[r²SCAN+rVV10] Pm-3m LaZn(100) on Fm-3m NaH(100) (remark: this method failed a lab check: work of separation): separation work = 0.699 J/m^2